{"formula": "amorphous InGaZnO4 (cooled at 270 K/ps)", "case": "O atom (bonded to 2 In and 2 Zn; 3.32 Å from the defect) at an O vacancy holding two H (charge +2; as one H on metal and a hydroxyl; the missing O was bonded to 1 In, 1 Ga and 2 Zn; nearest metals Ga at 1.8 Å, Zn at 2.1 Å, In at 2.3 Å, Zn at 2.5 Å and Zn at 3.3 Å)", "xc": "r²SCAN", "remark": "not checked against measurements; a learned potential made the glass; without the cell's charged background, about 0.2 eV higher per unit of positive charge; with the core hole its sign may differ", "O 1s binding energy shift without final-state effects, relative to the O average in the defect-free film [eV]": 0.28, "initial-state chemical shift of the O 1s XPS binding energy from the same atom's defect-free value [eV]": 0.55}